Simulation summary

the Boltzmann equation for a metal (r2SCAN, scaled by Ziman's formula, with PBEsol's spin-orbit correction) predicts that cubic SnSc3C in Pm-3m, no. 221 has a ρ_ph(77 K) from Ziman's formula (r2SCAN, with any SOC correction) of 2.27 μΩ cm.
the Boltzmann equation for a metal (r2SCAN, scaled by Ziman's formula, with PBEsol's spin-orbit correction) gives hexagonal Y3PbN2 in P6_3/mmc, no. 194 a ρ_ph(77 K) from Ziman's formula (r2SCAN, with any SOC correction) of 3.78 μΩ cm.
the Boltzmann equation for a metal (r2SCAN, scaled by Ziman's formula, with PBEsol's spin-orbit correction) predicts that rhombohedral Cu3IrLa2 in R-3m, no. 166 (spin-orbit: if heavy) has a ρ_ph(77 K) from Ziman's formula (r2SCAN, with any SOC correction) of 26.18 μΩ cm.
the Boltzmann equation for a metal (r2SCAN, scaled by Ziman's formula, with PBEsol's spin-orbit correction) predicts that tetragonal WTi4N4 in I4/m, no. 87 has a ρ_ph(77 K) from Ziman's formula (r2SCAN, with any SOC correction) of 2.48 μΩ cm.
the Boltzmann equation for a metal (r2SCAN, scaled by Ziman's formula, with PBEsol's spin-orbit correction) gives mitrofanovite Pt3Te4 a ρ_ph(77 K) from Ziman's formula (r2SCAN, with any SOC correction) of 4.59 μΩ cm.
the Boltzmann equation for a metal (r2SCAN, scaled by Ziman's formula, with PBEsol's spin-orbit correction) predicts that cubic Ac3NaSe4 in Pm-3m, no. 221 has a ρ_ph(77 K) from Ziman's formula (r2SCAN, with any SOC correction) of 4.52 μΩ cm.
the Boltzmann equation for a metal (r2SCAN, scaled by Ziman's formula, with PBEsol's spin-orbit correction) gives Ta2GaC MAX phase in P63/mmc a ρ_ph(77 K) from Ziman's formula (r2SCAN, with any SOC correction) of 3.33 μΩ cm.
the Boltzmann equation for a metal (r2SCAN, scaled by Ziman's formula, with PBEsol's spin-orbit correction) gives tetragonal Au4Ag2Ba in I4/mmm, no. 139 a ρ_ph(77 K) from Ziman's formula (r2SCAN, with any SOC correction) of 6.26 μΩ cm.
the Boltzmann equation for a metal (r2SCAN, scaled by Ziman's formula, with PBEsol's spin-orbit correction) predicts that Sc3Te2S2 in R-3m (spin-orbit: if heavy) has a ρ_ph(77 K) from Ziman's formula (r2SCAN, with any SOC correction) of 12.44 μΩ cm.
the Boltzmann equation for a metal (r2SCAN, scaled by Ziman's formula, with PBEsol's spin-orbit correction) gives cubic Al2Ta3C in P4_132, no. 213 a ρ_ph(77 K) from Ziman's formula (r2SCAN, with any SOC correction) of 13.77 μΩ cm.
the Boltzmann equation for a metal (r2SCAN, scaled by Ziman's formula, with PBEsol's spin-orbit correction) predicts that ω-Hf has a ρ_ph(77 K) from Ziman's formula (r2SCAN, with any SOC correction) of 8.13 μΩ cm.
the Boltzmann equation for a metal (r2SCAN, scaled by Ziman's formula, with PBEsol's spin-orbit correction) predicts that HfNb2C3 in P-3m1 has a ρ_ph(77 K) from Ziman's formula (r2SCAN, with any SOC correction) of 3.31 μΩ cm.
the Boltzmann equation for a metal (r2SCAN, scaled by Ziman's formula, with PBEsol's spin-orbit correction) predicts that rhombohedral Ta3ZrC4 in R-3m, no. 166 (spin-orbit: if heavy) has a ρ_ph(77 K) from Ziman's formula (r2SCAN, with any SOC correction) of 3.88 μΩ cm.
the Boltzmann equation for a metal (r2SCAN, scaled by Ziman's formula, with PBEsol's spin-orbit correction) predicts that cubic Re3Ta5 in Im-3m, no. 229 (spin-orbit: if heavy) has a ρ_ph(77 K) from Ziman's formula (r2SCAN, with any SOC correction) of 1.06 μΩ cm.
the Boltzmann equation for a metal (r2SCAN, scaled by Ziman's formula, with PBEsol's spin-orbit correction) gives cubic Hg3PtCs in Pm-3m, no. 221 a ρ_ph(77 K) from Ziman's formula (r2SCAN, with any SOC correction) of 5.35 μΩ cm.
the Boltzmann equation for a metal (r2SCAN, scaled by Ziman's formula, with PBEsol's spin-orbit correction) gives rhombohedral MoW6 in R-3, no. 148 a ρ_ph(77 K) from Ziman's formula (r2SCAN, with any SOC correction) of 0.82 μΩ cm.
the Boltzmann equation for a metal (r2SCAN, scaled by Ziman's formula, with PBEsol's spin-orbit correction) predicts that rhombohedral Y2SiTe in R-3m, no. 166 has a ρ_ph(77 K) from Ziman's formula (r2SCAN, with any SOC correction) of 4.23 μΩ cm.
the Boltzmann equation for a metal (r2SCAN, scaled by Ziman's formula, with PBEsol's spin-orbit correction) gives cubic Ru4TaSc3 in Im-3m, no. 229 (spin-orbit: if heavy) a ρ_ph(77 K) from Ziman's formula (r2SCAN, with any SOC correction) of 0.59 μΩ cm.
the Boltzmann equation for a metal (r2SCAN, scaled by Ziman's formula, with PBEsol's spin-orbit correction) predicts that orthorhombic Pd2NiTe2 in Ibam, no. 72 has a ρ_ph(77 K) from Ziman's formula (r2SCAN, with any SOC correction) of 8.76 μΩ cm.
the Boltzmann equation for a metal (r2SCAN, scaled by Ziman's formula, with PBEsol's spin-orbit correction) predicts that tetragonal MoTa8 in I4/mmm, no. 139 has a ρ_ph(77 K) from Ziman's formula (r2SCAN, with any SOC correction) of 4.05 μΩ cm.
the Boltzmann equation for a metal (r2SCAN, scaled by Ziman's formula, with PBEsol's spin-orbit correction) predicts that rhombohedral Hf4N3 in R-3m, no. 166 has a ρ_ph(77 K) from Ziman's formula (r2SCAN, with any SOC correction) of 4.32 μΩ cm.
the Boltzmann equation for a metal (r2SCAN, scaled by Ziman's formula, with PBEsol's spin-orbit correction) predicts that orthorhombic Au3YCa2 in Cmcm, no. 63 (spin-orbit: if heavy) has a ρ_ph(77 K) from Ziman's formula (r2SCAN, with any SOC correction) of 4.87 μΩ cm.
the Boltzmann equation for a metal (r2SCAN, scaled by Ziman's formula, with PBEsol's spin-orbit correction) gives tetragonal Mo2TaB2 in P4/mbm, no. 127 a ρ_ph(77 K) from Ziman's formula (r2SCAN, with any SOC correction) of 4.32 μΩ cm.
the Boltzmann equation for a metal (r2SCAN, scaled by Ziman's formula, with PBEsol's spin-orbit correction) predicts that trigonal Sn2Pd2Mg in P-3m1, no. 164 (spin-orbit: if heavy) has a ρ_ph(77 K) from Ziman's formula (r2SCAN, with any SOC correction) of 2.00 μΩ cm.